First-principles data

According to r2SCAN meta-GGA, ordered Mg$_{1.5}$Cd$_{0.5}$OS (C2) has a volume of 17 Å³ per atom. At the r2SCANh level, Ba$_{3}$As$_{2}$P$_{4}$N$_{8}$O$_{6}$ (P$\bar{1}$) (uniaxially strained by -2.4% along [001]) shows a theoretical direct gap E$_{g}$,dir of 5.267 eV, an E$_{strain}$ of 4.163 meV per atom and a uniaxial stress (+ tensile, − compressive) of -4.059 GPa.